CoAl in P6_3/mmc / WC / density of states within about 0.2 eV of the Fermi energy: 0.837 states/eV per atom / near-E_F spin polarization: -14.09 % / largest on-site spin moment: 0.515 μ_B